Computed values

When Bi2AsSeCl [I-4m2] is calculated with DFT-LDA, the enthalpy of formation is 0.01 eV per atom.
When Cs3RhF6 [Fm-3m] is calculated with PET-MAD-S 1.6 (machine-learned potential), the enthalpy of formation is -2.62 eV per atom.
We ran DFT (PBEsol) on MgSn [Pm-3m] and found that its density of states within about 0.2 eV of the Fermi energy is 0.480 states/eV per atom.
When Sn4C2AsSe [P-6m2] is calculated with HSE06 hybrid DFT, the calculated band gap is 0.00 eV.